Simulation summary

HgZnSSe(11$\bar{2}$0) surface (space group P3m1), 4.0 Å film by RPBE (remark: doubtful: it includes the strain energy of another functional's geometry) => E$_{surf}$ 0.1 J/m2
ordered PdGe$_{0.5}$Si$_{0.5}$(100) surface (space group Pmn2$_{1}$), 5.1 Å film by PBE (remark: doubtful: it includes the strain energy of another functional's geometry) => E$_{surf}$ 1.3 J/m2
galena (PbS) (space group Fm-3m), (001) surface, 18.0 Å film by PBE => E$_{surf}$ 0.1 J/m2
CoCu(11$\bar{2}$0) surface (space group P$\bar{6}$m2), 7.4 Å film by PBE (remark: doubtful: it includes the strain energy of another functional's geometry) => E$_{surf}$ 2.4 J/m2
TiPdGe(10$\bar{1}$0) surface (space group P$\bar{6}$2m), 7.6 Å film by r²SCAN => E$_{surf}$ 1.7 J/m2
Y$_{2}$O$_{3}$ (yttrium(III) oxide) (space group R$\bar{3}$c), (0001) surface, 10.1 Å film by LDA (remark: doubtful: it includes the strain energy of another functional's geometry) => E$_{surf}$ 1.7 J/m2 [lab value: Y2O3 (cubic, Ia-3): mean surface energy 1.66 J/m² (surface enthalpy)]
RbInBr4 (space group P21/c), (010) surface, 7.2 Å film by r²SCAN (remark: doubtful: it includes the strain energy of another functional's geometry) => E$_{surf}$ 0.0 J/m2
permingeatite (Cu$_{3}$SbSe$_{4}$), (100) surface, 14.1 Å film by PBEsol (remark: doubtful: the cell's symmetry or starting geometry may have kept it from a lower structure) => E$_{surf}$ 0.8 J/m2
Mn2CoNi (space group P4/mmm), (110) surface, 8.1 Å film by PBEsol => E$_{surf}$ 2.5 J/m2
B4 zinc(II) oxide(10$\bar{1}$0) surface, 11.4 Å film by PW91 (remark: doubtful: it includes the strain energy of another functional's geometry) => E$_{surf}$ 0.9 J/m2
Hf$_{2}$N$_{2}$O(100) surface (space group C2/m), 11.1 Å film by MACE-MPA-0 (machine-learned potential) => E$_{surf}$ 1.5 J/m2
orthorhombic platinum monogermanide(001) surface, 6.1 Å film by r²SCAN => E$_{surf}$ 1.2 J/m2
MnCoAs(100) surface (space group Pmm2), 5.3 Å film by PET-OMat-S (machine-learned potential) => E$_{surf}$ 1.1 J/m2
RhAl3 (space group P4/mmm), (110) surface, 4.0 Å film by MACE-MPA-0 (machine-learned potential) => E$_{surf}$ 1.3 J/m2
alpha-Sr$_{2}$VO$_{4}$(001) surface, 18.8 Å film by r²SCAN (remark: doubtful: it includes the strain energy of another functional's geometry) => E$_{surf}$ 0.7 J/m2
L12 Co$_{3}$Pt(111) surface, 6.2 Å film by SevenNet-0 (machine-learned potential) => E$_{surf}$ 1.7 J/m2
ZrTaN2 (space group C2/m), (010) surface, 6.1 Å film by LDA (remark: doubtful: it includes the strain energy of another functional's geometry) => E$_{surf}$ 2.9 J/m2
ZrNbCN(11$\bar{2}$0) surface (space group R3m), 8.0 Å film by PBEsol => E$_{surf}$ 3.1 J/m2
SrLaBi(100) surface (space group I4/mmm), 9.8 Å film by PET-OMat-S (machine-learned potential) => E$_{surf}$ 0.5 J/m2
In$_{3}$Ga$_{3}$Sb$_{2}$As$_{4}$(010) surface (space group Cm), 19.2 Å film by PET-OMat-S (machine-learned potential) => E$_{surf}$ 0.4 J/m2
Ni3Al4 (space group C2/m), (001) surface, 4.5 Å film by vdW-DF-cx (remark: doubtful: it includes the strain energy of another functional's geometry) => E$_{surf}$ 1.9 J/m2
indium(III) antimonide-I(110) surface, 9.4 Å film by PBE => E$_{surf}$ 0.3 J/m2
zinc-blende gallium(III) arsenide(110) surface (space group F$\bar{4}$3m), 10.0 Å film by PBE+SOC (remark: doubtful: it includes the strain energy of another functional's geometry) => E$_{surf}$ 0.6 J/m2 [lab value: surface energy 0.86 J/m² (zinc-blende, (110) face)]
ZrWSi (space group Ima2), (010) surface, 6.2 Å film by PW91 (remark: doubtful: it includes the strain energy of another functional's geometry) => E$_{surf}$ 2.8 J/m2